DFT results

With r2SCAN + SOC, we obtain for holes in BaAlGeF (P4/nmm) (remark: The undoped crystal's own electrons and holes change the coefficient by 10 μV/K or more up to 10²⁰ per cm³ at 300 K, up to 10²¹ at 600 K and up to 10²¹ at 900 K, and the second set's often at heavier doping and lower temperature too. Those values hang on the overlap, and on giving electrons and holes the same relaxation time. r2SCAN can close a real gap. HSE06 gives these bands no gap) a S at carrier concentration 1e+18 cm⁻³ and T = 900 K of 34 uV/K, a S at carrier concentration 1e+19 cm⁻³ and T = 900 K of 35 uV/K, a S at carrier concentration 1e+20 cm⁻³ and T = 900 K of 41 uV/K and a S at carrier concentration 1e+21 cm⁻³ and T = 900 K of 47 uV/K.
With DFT (r2SCAN), we obtain for LiTiO(PO4) (Pnma) a 1D u_rms(Li) at 298 K of 0.133 Å, a 1D u_rms(Ti) at 298 K of 0.064 Å, a 1D u_rms(P) at 298 K of 0.061 Å and a 1D u_rms(O) at 298 K of 0.086 Å.
Calculations on Rb2K2BeAs2 (R-3m) (at a temperature of 300 K) with r2SCAN+rVV10 yield a frequency below which phonons contribute 50% of κL of 34 1/cm and a frequency below which phonons contribute 90% of κL of 78 1/cm.
Calculations on Ba6SeS5 (C2/m) with r2SCAN+rVV10 yield a phonon contribution to the Helmholtz free energy (T = 50 K) of 23 meV/atom, a phonon contribution to the Helmholtz free energy (T = 100 K) of 17 meV/atom, a phonon contribution to the Helmholtz free energy (T = 200 K) of -8 meV/atom, a phonon contribution to the Helmholtz free energy (T = 298 K) of -44 meV/atom, a phonon contribution to the Helmholtz free energy (T = 600 K) of -199 meV/atom and a phonon contribution to the Helmholtz free energy (T = 1000 K) of -465 meV/atom.
With DFT (r2SCAN), we obtain for La2OSe2 (P21/c) (at a temperature of 600 K) a median phonon mean free path for heat conduction of 15 nm, a v_median of heat-carrying phonons of 2.1 km s⁻¹ and a median relaxation time τ of the heat carriers of 6.4 ps.
Calculations on Ca2Si5N8 (Cc) with DFT (r2SCAN) yield an enthalpy of formation of -1.41 eV/atom.
With DFT (r2SCAN), we obtain for α-B2O3 (P3121) (remark: signs depend on the cell's orientation) a lattice contribution to the linear electro-optic coefficient r11 of 0.20 pm/V and a lattice contribution to the linear electro-optic coefficient r41 of -0.28 pm/V.
Calculations on MnSn2F6 (C2/c) with r2SCAN+U+rVV10 yield a net magnetic moment μ of 0.56 μB/atom.
With HSE06 + SOC, we obtain for free carriers (electrons) in Ag2In2TeS3 (C2) a largest ratio of power factor to scattering time at 300 K of 1.5 ×10¹⁰ W/(m K² s), a largest ratio of power factor to scattering time at 600 K of 4.1 ×10¹⁰ W/(m K² s) and a largest ratio of power factor to scattering time at 900 K of 7.3 ×10¹⁰ W/(m K² s).
Calculations on CsBa2Cr2F11 (I4/mmm) with r2SCAN+U and HSE06 yield a maximum polar-mode LO frequency ωLO of 648 1/cm.
With DFT (r2SCAN), we obtain for Ca2YAg3 (P4/mmm) a phonon energy at which the cumulative resistivity at 77 K reaches 50% of its total of 7.7 meV.
Calculations on wurtzite MgTe (P63mc) with r2SCAN+rVV10 yield a specific heat at constant volume at 298 K of 0.308 J/(g K).